FeCsO2 (Pnma, no. 62)
functional: r2SCAN+U
computed band gap: 3.64 eV

ReNbBiO6 (P-1, no. 2), (001) surface plane
functional: r2SCAN meta-GGA
ionization energy: 3.38 eV

Fe3Mn5C4 (Amm2, no. 38), (100) surface plane
functional: r2SCAN meta-GGA
surface energy: 2.28 J/m2

PbTl5Si3 (P-3m1, no. 164)
functional: r2SCAN meta-GGA
density: 8.75 g/cm³
energy above competing phases: 40 meV/atom
states at Fermi level: 0.32 per eV per atom